{"compound": "polar orthorhombic (Pca21) ZrO2 with Y on 6.25% of the cation sites and compensating vacancies on 1.56% of the O sites", "system": "clamped to the polar phase's (001) plane at -1% biaxial strain, in its own lowest orientation, one quasi-random Zr30Y2O63 cell", "method": "r2SCAN+rVV10", "Q_Bader(Y), mean [e]": 2.24, "Q_Bader(Zr), mean [e]": 2.69, "Q_Bader(O), mean [e]": -1.35}
{"compound": "cleavage of CH2CN* into CH2* and CN* on δ-Ni2Si(100) terminated by Ni (axis convention b < a < c)", "method": "optB88-vdW//rev-vdW-DF2", "remark": "not checked against measurements", "reaction energy for separately adsorbed reactants and products [eV]": 0.40}
{"compound": "Ti-substituted Hf site in an a-HfO2 stack with TiN(001) electrodes on both sides and 5.2 more O per square nanometre", "system": "7-fold O-coordinated site in a-HfO2, 9.6 Å from the electrode's outermost plane at interface 2, 8.6×10¹³ cm⁻²", "method": "r²SCAN", "remark": "one site in one model", "charge state adopted at the electrode's Fermi energy [e]": 0.00, "Bader charge transfer from defect to electrode, in electrons gained by the electrode": 0.00, "Bader charge of the Ti atom [e]": 2.33, "shortest bond distance from the Ti atom, to a neighboring O [Å]": 1.86}
{"compound": "O_i defect in amorphous Ga-Zn oxide, cation ratio Ga:Zn = 2:1", "system": "site relaxing to a peroxide at q = 0, first O: d(O–Ga) = 1.86, 1.92 Å, second O: d(O–Ga) = 2.04 Å, d(O–Zn) = 2.11 Å", "method": "DD-PBE0", "remark": "a learned potential made the glass; not checked against measurements, and a related check on crystals missed; one site in one model", "(0/−2) transition level below the conduction band [eV]": 2.36, "(0/−2) transition level above the valence band [eV]": 1.73}